Calculations on cubic Ba4SiP4 (#218) with r2SCAN+rVV10 yield a heat of formation of -1.2 eV per atom.

Calculations on trigonal KPbIO6 (#149) with HSE06 yield a heat of formation of -0.7 eV per atom.

Calculations on orthorhombic NaCaMnO4 (#62) with r2SCAN+U yield a heat of formation of -2.2 eV per atom.

With r²SCAN, we obtain for cubic Cu2HfGa (#225) a heat of formation of -0.3 eV per atom.

With r2SCAN0, we obtain for xenotime yttrium orthophosphate a heat of formation of -3.4 eV per atom.

With r²SCAN, we obtain for CuAs (P63/mmc) a heat of formation of 0.1 eV per atom.

Calculations on orthorhombic BaPd2Bi (#59) with r2SCAN+rVV10 yield a heat of formation of -0.7 eV per atom.

Calculations on rhombohedral Hf2NiAl3 (#166) with r²SCAN yield a heat of formation of -0.6 eV per atom.

Calculations on Cu2B2Se3S (C2) with r2SCAN+rVV10 yield a heat of formation of -0.3 eV per atom.

With r²SCAN, we obtain for orthorhombic Ca3AlAs3 (#62) a heat of formation of -1.3 eV per atom.

With r²SCAN, we obtain for Ta4CN (C2/m) a heat of formation of -0.8 eV per atom.

Calculations on cubic Sr4Ir6O19 (#197) with r²SCAN yield a heat of formation of -1.6 eV per atom.